strontium silver neptunium chloride (SrAg2NpCl8) (space group P-1, no. 2) | r2SCAN+U | energy above hull: 46 meV/atom | density: 3.88 g/cm³